Computed values

- Bi2RuTiO6 (R-3m): DFT-r2SCAN density 8.578 g/cm³, mean distance to the nearest neighbour 2.049 Å, lattice constant a 5.487 Å, lattice constant c 14.77 Å, mean distance from the Ti site to its 6 nearest neighbours 1.963 Å
- ordered MgSi0.25Ge0.75P0.5As1.5 (P1, no. 1), -1.5% strain applied along the [001] axis: DFT-r2SCAN hole mass (harmonic mean over directions) 0.259 m_e, energy relative to the unstrained cell 1.319 meV/atom, uniaxial stress, positive in tension -1.180 GPa
- intermetallic Mn3NbZn8 (P3m1, no. 156), under 5 GPa pressure: vdW-DF2 (remark: doubtful: the result may owe much to the strain of another method's geometry) magnetic moment 0.6 μB per atom
- Ir2Ni (P-3m1): DFT-HSE06 theoretical band gap 0.0 eV
- 21H-SiC (P3m1), +3% biaxial strain in the (0001) plane: DFT-PBEsol lowest optical phonon at the zone centre (negative if imaginary) 44.02 cm⁻¹, mean electronic relative permittivity 7.336, long-wavelength refractive index (mean over directions) 2.709, birefringence (extraordinary less ordinary index) -0.013; vs expt.: unstrained SiC (hexagonal (synthetic moissanite), P63mc): size of the birefringence 0.043 (single crystal, at 589 nm); unstrained SiC (phase not stated): electronic permittivity 6.7 (table mostly at 300 K), refractive index 2.68 (average index)
- KBiSTe (Cm, no. 8): PET-OMAD-S+D3(BJ) (machine-learned potential) volume 30 Å³ per atom
- ordered In0.2Sc0.8N (I4/m, no. 87), under biaxial strain of +1.5% in the (001) plane: DFT-r2SCAN volume 12 Å³ per atom
- 1T-silicon ditelluride, +3% strain applied along the [11-20] axis: r2SCAN+D3(BJ) mean transverse strain -1.105 %
- ordered Ga0.2Al0.8P0.2As0.8 (R3m, no. 160): DFT-r2SCAN hole mass (harmonic mean over directions) 0.260 m_e
- Ba2ZnSeO6 (Fm-3m), +2.4% uniaxial strain along [001]: DFT-HSE06 volume 13 Å³ per atom
- ScSiGe (Cmcm, no. 63): DFT-HSE06 formation energy -0.4 eV per atom
- intermetallic La4Ga3 (R-3, no. 148): DFT-PBEsol lowest optical phonon at the zone centre (negative if imaginary) -73.49 cm⁻¹
- cesium lithium tungsten oxide (Cs2Li4WO6) (P-3m1, no. 164): DFT-HSE06 density 5.511 g/cm³, mean distance to the nearest neighbour 2.136 Å, lattice constant a 5.948 Å, lattice constant c 5.639 Å, mean distance from the W site to its 6 nearest neighbours 1.922 Å
- intermetallic TaRuCoNi (Pmmm, no. 47): DFT-PBEsol density 13.11 g/cm³, mean distance to the nearest neighbour 2.608 Å, lattice constant a 3.663 Å, lattice constant b 3.714 Å, lattice constant c 3.722 Å, mean distance from the Ni site to its 12 nearest neighbours 2.616 Å
- SrGeH6 (Fm-3m, no. 225): DFT-PBEsol bulk modulus 28 GPa
- intermetallic TaCu2 (Immm, no. 71), fixed VCu2 cell: DFT-PBEsol theoretical band gap 0.0 eV
- intermetallic CoPtCu5 (R3m, no. 160), under biaxial strain of +1.2% in the (0001) plane: DFT-PBEsol magnetic moment 0.2 μB per atom
- tantalum indium sulfide (Ta3In2S6) (R32, no. 155): OFR2 density of states within about 0.4 eV of the Fermi level 0.266 states/eV per atom
- Rb2Pb3Te5 (C2/m): r2SCAN+SOC (remark: doubtful: it includes the strain energy of another functional's geometry) formation energy -0.6 eV per atom
- intermetallic MnFeCo20Ni2 (Amm2, no. 38): DFT-PBEsol (remark: doubtful) lattice constant a 11.89 Å, lattice constant b 4.914 Å, lattice constant c 8.519 Å, density 9.384 g/cm³, mean distance to the nearest neighbour 2.427 Å
- MoSe3 (molybdenum triselenide) (Cmcm, no. 63): r2SCAN+rVV10 volume 24 Å³ per atom
- Sr2PbO4-type cadmium orthostannate: DFT-r2SCAN shear modulus (Hill average) 52.63 GPa, Young's modulus (Hill average) 141.9 GPa, Poisson's ratio (Hill average) 0.348, longitudinal speed of sound in a polycrystal 5.475 km/s, transverse speed of sound in a polycrystal 2.640 km/s
- chalcopyrite cadmium silicon arsenide, +2% strain applied along the [001] axis: DFT-PBEsol electron effective mass 0.05 electron masses
- intermetallic MoPdPt (Cmmm, no. 65): DFT-r2SCAN lattice constant a 3.890 Å, lattice constant b 11.93 Å, lattice constant c 3.897 Å, density 14.60 g/cm³, mean distance to the nearest neighbour 2.733 Å
- lithium lead selenide (Li2Pb2Se3) (C2/m, no. 12): DFT-PBEsol volume 25 Å³ per atom
- Ga5N2P2As (C2), C2 order: DFT-r2SCAN electron effective mass 0.11 electron masses
- V2Os (P-3m1): DFT-HSE06 (remark: doubtful: it includes the strain energy of another functional's geometry) formation energy -0.5 eV per atom
- K4HgP2 (R-3m): DFT-PBEsol electron effective mass 0.29 electron masses
- AlSBr (P21/m, no. 11): rev-vdW-DF2 shear modulus (Hill average) 7.96 GPa, Young's modulus (Hill average) 20.30 GPa, Poisson's ratio (Hill average) 0.274
- strontium bismuth lead oxide (SrBi2PbO6) (R3, no. 146): DFT-PBEsol formation energy -1.5 eV per atom
- yttrium manganese sulfide (Y2MnS4) (Fd-3m, no. 227), +3% [001] uniaxial strain, lateral dimensions fixed: DFT-HSE06 theoretical band gap 2.0 eV
- SnSi5 (P2/c): DFT-HSE06 theoretical smallest direct gap 0.778 eV